Formula  System  Method  Remark  Harmonic wavenumber (intensity-weighted mean) [cm-1]
α-cristobalite SiO2(101) with 4.9 single silanols per nm²  band of the bend of OH bonded to Si (mixed with the Si-O stretch of OH bonded to Si; motion of the slab's own bonds; 3 modes per cell) at the reacting site before the step O-H* + Hf(OMe)4 → O-Hf(OMe)3* + MeOH, 1.6 nm² cell  r²SCAN+rVV10  such values missed their lab check in r2SCAN+rVV10  982